Computed values

* surface formed by adsorbing HF on bare rutile GeO2(110) at an areal density of 8.4 nm⁻², 1.07 nm² surface cell: r2SCAN+rVV10 (remark: from a provisional projection; sensitive to the slab's thickness) mean ICOHP of the intact back bonds to Ge before the modification (surface O bonded to 1 H of the added atoms) -7.64 eV, mean ICOHP of the intact back bonds to Ge after the modification (surface O bonded to 1 H of the added atoms) -5.45 eV